compound & symmetry & system & method & remark & result \\
\hline
MoMg$_{6}$ & Fm-3m, No. 225 & - & DFT (PBEsol) & - & minimum optical phonon frequency ω$_{min}$ at the Γ point (imaginary modes negative) 24.92 1/cm \\
Ag$_{2}$ZnCl$_{4}$ & Ama2, No. 40 & - & DFT (PBEsol) & - & V/N 26.1 Å^3/atom \\
NdSb$_{2}$O$_{4}$Cl & P4/mmm, No. 123 & - & MACE-MPA-0 (machine-learned potential) & - & V/N 16.5 Å^3/atom \\
CaGaNO & Pca2$_{1}$, No. 29 & - & HSE06 hybrid DFT & - & formation enthalpy -1.65 eV atom⁻¹ \\
ZrVMo$_{2}$N$_{4}$ & P2/m, No. 10 & 22% unlike-species pairs, P2/m ordering & r2SCAN meta-GGA & - & lattice parameter a 4.993 Å; lattice constant b 2.900 Å; unit cell dimension c 5.643 Å; calculated density 7.927 g cm⁻³; avg. NN distance r$_{NN}$ 2.155 Å \\
ordered CuIn$_{0.5}$Al$_{0.5}$O$_{2}$ & P2/m, No. 10 & - & DFT (PBEsol) & - & bulk modulus 155 GPa \\
Ca$_{2}$ScTaO$_{6}$ & Fm-3m, No. 225 & - & r2SCAN meta-GGA & - & electron effective mass m* 0.56 m_0 \\
RbAlAsH & P6$_{3}$mc, No. 186 & - & HSE06 hybrid DFT & - & formation enthalpy -0.54 eV atom⁻¹ \\
Fe$_{2}$Al$_{2}$Si & P-3m1, No. 164 & - & mBEEF & - & formation enthalpy -0.20 eV atom⁻¹ \\
NaScTe$_{2}$ & P6$_{3}$/mmc, No. 194 & - & PET-OMAD-S (machine-learned potential) & - & bulk modulus 35 GPa \\
C$_{12}$Br$_{8}$N$_{4}$S$_{2}$ & C2/m, No. 12 & - & SOGGA & doubtful: it includes the strain energy of another functional's geometry & formation enthalpy 0.35 eV atom⁻¹ \\
Sr$_{2}$MgCl$_{6}$ & C2/m, No. 12 & - & DD-r2SCANH & - & theoretical electronic band gap 7.29 eV \\